DFT results

At the DFT (r2SCAN) level, the neutral hafnium vacancy in HfZrAuAg in P4mm (32-atom host supercell, chemical potentials taken from the elemental phases) shows an E_f of 3.21 eV.
At the DFT (LDA) level, the trinickel silicide(1 0 0) surface in I4/mmm (3.5 Å slab) shows an E_vac − E_F of 4.75 eV.
At the r2SCAN+SOC level, substitutional lithium on the magnesium site (site 5 of 5) in Mg15Y in P-6m2 (1/30 substitution) shows a density of states N(E) averaged over approximately E_F ± 0.4 eV of 0.453 states/eV per atom.
According to DFT (PBEsol), the Ga4GeSb2Te(1 0 0) surface in I-42m (6.0 Å slab) has a specific surface energy of 0.59 J/m².
At the rSCAN level, the hcp hafnium metal(0001) surface (10.0 Å slab) (remark: doubtful: it includes the strain energy of another functional's geometry) shows a specific surface energy of 1.88 J/m².
At the PET-OMAD-S (machine-learned potential) level, AuSn3Sb in P21/c shows an E_form of -0.02 eV atom⁻¹.
According to MS-B86bl, Hf4PtSe6Te4 in P3m1 has a density of states N(E) averaged over approximately E_F ± 0.4 eV of 0.197 states/eV per atom.
According to DFT (LDA), the Zn3S2Se(10-10) surface in P31m (17.3 Å slab) (remark: doubtful: it includes the strain energy of another functional's geometry) has a specific surface energy of 0.52 J/m².
According to hybrid DFT (HSE06), PbO2 in Pnma (remark: doubtful: it includes the strain energy of another functional's geometry) has an E_form of -0.65 eV atom⁻¹. In the lab, PbO2 (P42/mnm) shows a formation enthalpy of -274.6 kJ/mol (298 K).
According to SevenNet-l3i5 (machine-learned potential), neutral antisite gold on the palladium sublattice in CrPdAu2 in P4/mmm (32-atom host supercell, chemical potentials taken from the elemental phases) has an E_f of 0.37 eV.
At the DFT (r2SCAN) level, Y9Al3S2O in P-3m1 (remark: doubtful: the cell and its end members may not have kept one structure) shows a mixing energy relative to Y3AlO and Y3AlS in the Pm-3m structure of 8.933 meV/atom.
According to PBEsol+DMFT, Nb6Mn3O11 in P-3m1 (remark: not the ground state) has a max. long-lived d moment (PM state) of 4.814 Bohr magnetons and a max. instantaneous d moment of 4.833 Bohr magnetons.